Simulation summary

compound, space group, case, theory, mean transverse strain [%]
TiO₂ (titania), P3₁21, +0.5% uniaxial strain along [0001], DFT (PBE), -0.214